## TaTi₃C₂ in P-3m1
r2SCAN results
density of states N(E) averaged over approximately EF ± 0.4 eV: 0.750 states/eV per atom
maximum zone-centre phonon frequency ω_max of the modelled cell: 706.0 cm⁻¹
ΔH_mix relative to Ti₂C (P-3m1) and Ta₂C (P-3m1): 8.890 meV/atom

## BaRh2GeP in Fmm2
r²SCAN+SOC results
density of states N(E) averaged over approximately EF ± 0.4 eV: 0.432 states/eV per atom

## Co₂Ni₂GaHg₃ in Fmmm
r2SCAN results
density of states N(E) averaged over approximately EF ± 0.4 eV: 0.599 states/eV per atom
spin polarization near EF: -25.24 %
maximum zone-centre phonon frequency ω_max of the modelled cell: 220.4 cm⁻¹
highest spin magnetic moment among all atomic sites: 1.677 μ_B

## ordered Ta₀.₇₅Nb₀.₂₅Ru in Imm2
SCAN results
density of states N(E) averaged over approximately EF ± 0.4 eV: 0.774 states/eV per atom

## ScIrCoAl in I-4m2
PBEsol results
density of states N(E) averaged over approximately EF ± 0.4 eV: 0.324 states/eV per atom

## Ta₃V₃Se₄ in Amm2
LDA results
density of states N(E) averaged over approximately EF ± 0.4 eV: 0.845 states/eV per atom

## Cu₃AsSe₄ in P-43m
PBEsol results
density of states N(E) averaged over approximately EF ± 0.4 eV: 0.462 states/eV per atom
G_VRH: 20.80 GPa
isotropic Young's modulus in the Voigt–Reuss–Hill (VRH) scheme: 57.00 GPa
stiffness matrix element C11: 92.04 GPa
stiffness matrix element C12: 63.62 GPa
stiffness matrix element C44: 26.86 GPa
observed: Cu3AsSe4 (I-42m): shear modulus = 25.2 GPa (298 K, ultrasound), Young's modulus = 70 GPa (298 K)

## Nb₂Au in P-1
r²SCAN+D3(BJ)-ATM+SOC results
density of states N(E) averaged over approximately EF ± 0.4 eV: 0.849 states/eV per atom

## GeSi₅C₅Sn in P3m1, at 10 GPa
BLYP results
density of states N(E) averaged over approximately EF ± 0.4 eV: 0.115 states/eV per atom

## Ni₂PtAg₃Bi₆ in R-3
OFR2 results
density of states N(E) averaged over approximately EF ± 0.4 eV: 0.402 states/eV per atom

## Ti6NbMo2Ni3 in Cmmm
BLYP results
density of states N(E) averaged over approximately EF ± 0.4 eV: 1.030 states/eV per atom

## Fe₃GaSi₂ in P6/mmm, (0001) in-plane biaxial strain of +0.8%
r2SCAN results
density of states N(E) averaged over approximately EF ± 0.4 eV: 0.357 states/eV per atom
maximum zone-centre phonon frequency ω_max of the modelled cell: 451.4 cm⁻¹
highest spin magnetic moment among all atomic sites: 2.067 μ_B
energy relative to the unstrained structure: 1.774 meV/atom
mean in-plane stress σ∥ (positive = tensile): 2.657 GPa